Simulation summary

When substitutional Cd on the Sn site in kesterite Cu2ZnSnSe4 [I-4, tetragonal] (substitution level 1/4) is calculated with SCAN+rVV10, the calculated largest eigenvalue gap in the neighborhood of the Fermi level is 0.412 eV and the calculated HOMO-LUMO gap is 0.000 eV. In experiments on undoped Cu2ZnSnSe4 (kesterite, I-4), the band gap is 1.0 eV (approximate value). When a (010)-oriented surface of Au3In2Bi [Cmcm, orthorhombic] (slab thickness = 3.8 Å) is calculated with HSE (remark: doubtful: it includes the strain energy of another functional's geometry), the γ_surf is 0.54 J/m2. We ran GGA-PBEsol on a (0001)-oriented surface of Co3PtNi3 [P63/m, hexagonal] (slab thickness = 6.1 Å) and found that its DOS within ~0.2 eV of E_F is 1.245 states/eV per atom, its spin polarisation near the Fermi level is -77.33 % and its largest single-site spin moment (m_max) is 1.879 μ_B. We ran BEEF-vdW on ZrRuNiIn [F-43m, cubic] and found that its calculated bandgap energy is 0.00 eV. When a (11-20)-oriented surface of Rh3Cu [R-3m, rhombohedral] (slab thickness = 5.3 Å) is calculated with HSE, the WF is 4.66 eV. We ran GGA-PBEsol on a (110)-cut slab of Pd2AuBi (~9 Å thick, outermost Au replaced by Ag) and found that its ⟨d_NN⟩ is 2.774 Å, its thickness d from the bottommost to the topmost atom is 7.498 Å and its substituent–host nearest-neighbor distance in the film is 2.790 Å. When a neutral Nb-on-Hf antisite defect (site 1 of 2) in Hf3Ta2NbC6 [P-1, triclinic] (simulation box of 24 atoms) is calculated with r²SCAN, the mean radial shift ⟨Δr⟩ of the defect's first neighbours (negative if inward) is -0.018 Å and the largest displacement of a host atom is 0.019 Å. When the (110) surface of Ir2Ni5Ga [Fmmm] (8.3 Å film) is calculated with HSE12s, the WF is 5.04 eV.